Simulation summary

At the r2SCAN meta-GGA level, H at an interstitial site paired with N at the O position in rutile stannic oxide (charge state 0) (remark: such values missed their lab check, which had only other elements) shows a Sn 3d ΔBE (initial state, defective minus perfect crystal, 3-atom average at 2.2 Å from the defect center) of -0.08 eV and an initial-state Sn 3d BE shift vs. pristine bulk (one atom, 3.1 Å from defect center) of 0.05 eV. According to r2SCAN meta-GGA, a vacancy of Sn next to interstitial H in α-SnO (space group P4/nmm) (charge -1) (remark: such values missed their lab check, which had only other elements) has a Sn 3d ΔBE (initial state, defective minus perfect crystal, 2-atom average at 3.1 Å from the defect center) of -0.22 eV, an initial-state Sn 3d BE shift vs. pristine bulk (one atom, 3.4 Å from defect center) of -0.09 eV, a Sn 3d ΔBE (initial state, defective minus perfect crystal, 2-atom average at 3.6 Å from the defect center) of -0.42 eV, a Sn 3d ΔBE (initial state, defective minus perfect crystal, 2-atom average at 3.8 Å from the defect center) of -0.12 eV, an initial-state Sn 3d core-level binding-energy shift relative to the perfect crystal (single atom 4.2 Å from the defect center, lower value of the 2 inequivalent sites at that distance) of -0.39 eV and a Sn 3d BE shift vs. defect-free bulk in the initial-state approximation (single atom 4.2 Å from the defect centre, higher-valued of 2 environments at this distance) of -0.11 eV.